Simulation summary

1. Ag2CuSn3 (R-3c): AM05 (remark: doubtful: it includes the strain energy of another functional's geometry) formation energy referenced to the P63/mmc phases of SnCu and SnAg 25.53 meV per atom